Computed values

- amorphous InGaZnO4 with an amorphous SiO2 overlayer (model #2), In atom (bonded to 6 O at 2.05 to 2.33 Å; 4.0 Å from the defect's centre; 1.7 Å into the amorphous InGaZnO4 from the interface) at N on O's site with added H (charge +5; spin moment 1 μB; 0.9 Å into the amorphous InGaZnO4 from the interface) in a stack: r2SCAN ΔSCF on HSE06 geometries (remark: atoms' shifts narrowly missed their lab check; one small model of the interface; the mean of any spin-split line; includes a wider rearrangement of the stack; an unsure alignment; atoms move off their sites) ΔEB(In 3d) referenced to the average line position inside the a-InGaZnO4 layer without the defect 1.22 eV